Computed values

a platinum diselenide (0001) contact to MgB<sub>9</sub>N (0001) was studied in r2SCAN+rVV10 with HSE06 band edges (remark: this method failed a lab check: a barrier's change between two metals on one substrate), where its Schottky barrier to the conduction band equals 1.27 eV and its Schottky barrier to the valence band equals 1.08 eV.